Simulation summary

## Li2Ba2SbBi [No. 187]
r2SCAN+D4 results
remark: doubtful: it includes the strain energy of another functional's geometry
formation energy per atom: -1.07 eV/atom

## Sc2Rh3Ga [No. 164]
r2SCAN+SOC results
remark: doubtful: it includes the strain energy of another functional's geometry
formation energy per atom: -1.04 eV/atom

## beta-RbCrCl3
r2SCAN+rVV10 results
remark: not the ground state
formation energy per atom: -1.83 eV/atom

## Rh4Co [No. 12]
r2SCAN-L results
remark: doubtful: it includes the strain energy of another functional's geometry
formation energy per atom: 0.06 eV/atom